Simulation summary

Calculations on iridium at the zinc position in wurtzite zinc oxide (space group #186) (spin magnetic moments of 2 and 3 μB in charge states +1 and 0, respectively) with r²SCAN (remark: one charge would lose its carrier to a band; such values missed their lab check) yield an energy released on relaxing charge state +1 from the equilibrium geometry of charge state 0 to its own of 0.94 eV.
With HSE06 on r²SCAN geometries, we obtain for a Ga atom (bonded to 4 O at 1.86 to 1.89 Å) (the higher in coupling of 2 such) in a-InGaO (In:Ga = 1:1) (defect-free, melt-quenched sample 5) (remark: such values missed their lab check; a learned potential made the glass) a C_Q(⁷¹Ga) of -11.5 MHz.
With r²SCAN, we obtain for an O atom (bonded to 4 In; to 3 In without the defect; 3.80 Å from the defect) at interstitial H (charge -1; as a hydroxyl; nearest metals In at 2.5 Å, In at 2.5 Å, Zn at 2.5 Å, In at 2.6 Å and In at 2.7 Å) in amorphous InGaZnO_x (In/Ga/Zn molar ratio 5/1/3) (remark: such values missed their lab check; a learned potential made the glass; it may ionize in a larger cell; metals trap two of the electrons, and in HSE06 such forms are almost never as stable as charge +1; includes a lasting rearrangement of the glass) a C_Q (e²qQ/h) of ¹⁷O of 4.28 MHz and an asymmetry parameter η of the electric field gradient tensor of 0.13.
With DD-r²SCAN, we obtain for iron at the lanthanum position in hexagonal lanthanum oxide (spin magnetic moments of 6 and 5 μB in charge states +1 and 0, respectively) (remark: such values missed their lab check) an E_em for electron capture at q = +1 (vertical, if radiative) of 3.61 eV and a vertical excitation energy from the defect level to the CBM, initial charge state 0 of 5.86 eV.
Calculations on rhenium at the zirconium position in ordered Hf0.5Zr0.5O2 (space group #2) (atomically ordered alloy) with r²SCAN (remark: the spin is unsure) yield an unpaired electron count at charge -3 of 0.0, an unpaired electron count at charge -4 of 1, an unpaired electron count at charge -5 of 0.0, a μ_Re in the PAW sphere at defect charge state q = +2 of 0.82 μB, a μ_Re in the PAW sphere at defect charge state q = +1 of 1.62 μB and a μ_Re in the PAW sphere at defect charge state q = 0 of 2.50 μB.
Calculations on the short-circuited Ni/PbZr0.5Ti0.5O3/Ni heterostructure (tetragonal P4mm film, all layers (001)-oriented) (17 cation planes thick, ending in (Zr,Ti)O2, ordered alloy, fcc Ni strained to fit the film, abrupt single-domain model, planes counted from the interface that the polarization points away from) with r²SCAN+rVV10 (remark: not checked against measurements) yield a polar cation–anion offset (out of plane, cation plane no. 7) of 0.30 Å, a polar cation–anion offset (out of plane, cation plane no. 8) of 0.39 Å, a polar cation–anion offset (out of plane, cation plane no. 9) of 0.30 Å, a polar cation–anion offset (out of plane, cation plane no. 10) of 0.40 Å, a polar cation–anion offset (out of plane, cation plane no. 11) of 0.30 Å and a polar cation–anion offset (out of plane, cation plane no. 12) of 0.39 Å.
With r²SCAN, we obtain for substitutional Ti on the Ni site in amorphous Ni50Ta50 (sample mean, one value per site) (remark: a learned potential made the glass) a QTAIM charge of Ti of 1.10 e, a Bader region volume of the Ti atom of 10.1 Å^3, a magnetic moment of Ti of 0 μB and a minimum interatomic distance to Ti of 2.36 Å.
With HISS, we obtain for titanium at the molybdenum position in 2H-molybdenum disulfide (spin magnetic moments of 0 and 1 μB in charge states 0 and -1, respectively) (remark: such values missed their lab check) an energy released on relaxing charge state 0 from the equilibrium geometry of charge state -1 to its own of 0.03 eV, a Huang-Rhys parameter for charge state 0, from the relaxed geometry of charge state -1 of 1.0, an accepting-mode phonon energy ħΩ for charge state 0, along the 0/-1 configuration coordinate of 27 meV, an energy released on relaxing charge state -1 from the equilibrium geometry of charge state 0 to its own of 0.02 eV, a Huang-Rhys parameter for charge state -1, from the relaxed geometry of charge state 0 of 0.69 and an accepting-mode phonon energy ħΩ for charge state -1, along the 0/-1 configuration coordinate of 23 meV.
With r²SCAN, we obtain for polar orthorhombic (Pca21) ZrO2 with Ba on 6.25% of the cation sites and Nb on 12.5% of the cation sites (stress-free, one quasi-random Zr26Nb4Ba2O64 cell, single domain, axis 1 the long one and 3 along the polarization as counted from fluorite) (remark: not checked against measurements) a piezoelectric stress coefficient e33 of -1.77 C m⁻², a piezoelectric stress coefficient e31 of -3.14 C m⁻², a piezoelectric stress coefficient e32 of -2.77 C m⁻², a piezoelectric stress coefficient e15 of -0.44 C m⁻² and a piezoelectric stress coefficient e24 of 0.60 C m⁻².
With RPBE on rescaled rev-vdW-DF2 geometries, we obtain for outward diffusion of F at the Mo(111) surface (the most weakly bound atom of an adsorbed layer of 5.8 F atoms/nm² (3 per cell), with the others left on the surface, from its most stable site up to 2.15 Å deep to that on the surface) (remark: not checked against measurements; a lower route may have been missed) an overall ΔE‡ (no ZPE correction) of 0.23 eV.
Calculations on the complex formed by magnesium at the hafnium position and a copper interstitial in monoclinic hafnium oxide (charge 0, spin 1/2, about C1 symmetry, nucleus: Cu with 4 O at 1.90 to 1.95 Å, 1 Mg at 2.46 Å and 1 Hf at 2.65 Å, part of the defect and with the most spin) with HSE06 (remark: transition-metal guests' couplings missed their lab check; much of the isotropic part may be the PAW potential's error; the orbital term is left out, and may be large) yield a principal value of A(⁶³Cu) closest to zero of -76.5 MHz, a principal copper-63 hyperfine component of intermediate magnitude of -92.5 MHz, a ⁶³Cu hyperfine A-tensor eigenvalue with the largest absolute value of -880 MHz and a core spin-polarization contribution to A_iso(⁶³Cu) of -202 MHz.
Calculations on the reaction AlMe3 → AlMe2* + Me* (dissociative adsorption) on bare monoclinic WO3(001) (cell cross-section 1.08 nm² parallel to the surface) with r²SCAN+rVV10 yield a formed Al-O bond length in the final state (FS) of 1.95 Å and a formed C-W bond length in the final state (FS) of 2.24 Å.
Calculations on randomly distributed substitutional Al on Si sites in nickel monosilicide (space group #62) (Si-site fraction 24%, overall site fraction 12.0/100) with LDA on PBEsol geometries (remark: a cell changed shape, which a film might not allow) yield a density of states at the Fermi level of 0.24 states/(eV atom).
With PBEsol on rescaled r²SCAN geometries, we obtain for one Br atom captured by the Sc monovacancy in scandium trialuminide (space group #221) (remark: not checked against measurements) a log10 of the vacancy-to-host-atom ratio at which half of the bromine is trapped at 100 °C of -39.5, a log10 of the vacancy-to-host-atom ratio at which half of the bromine is trapped at 400 °C of -21.7 and a log10 of the vacancy-to-host-atom ratio at which half of the bromine is trapped at 800 °C of -13.5.
Calculations on the reactant complex of the gas-phase oxidative addition Rh(CH2CHCH2)(CO) + H2S → RhH(CH2CHCH2)(SH)(CO) (singlet) with ωB97M-V//ωB97X-D3(BJ) (remark: not checked against measurements) yield a ΔH_298 with respect to the isolated reactants of -107.3 kJ mol⁻¹.
Calculations on the band of the N-H stretch of weakly hydrogen-bonded NH bonded to two Si (2 modes per cell) at the reacting site before the step Ru(chd)(CO)3 → Ru(chd)(CO)2* + CO (chd = 1,3-cyclohexadiene) on β-Si3N4(0001) functionalized with NH2 at 6.0/nm² and NH at 6.0/nm² (cell covering 1.5 square nanometres) with GGA-PBEsol (remark: not checked against measurements) yield an absolute IR intensity A per cell (E-field perpendicular to the surface) of 37 km/mol.